DFT (PBE) gives B₄W (Immm) (biaxial ε_∥ = +0.75%, (001) plane) an average DOS within approximately ±0.2 eV of the Fermi level of 0.085 states/eV per atom.
MACE-MPA-0+D3(BJ) (machine-learned potential) predicts that chalcopyrite CuInSe2 (I-42d) (-1% uniaxial strain along [001]) has a total energy per atom referenced to zero strain of 0.224 meV/atom and a uniaxial stress (tension positive) of -0.290 GPa.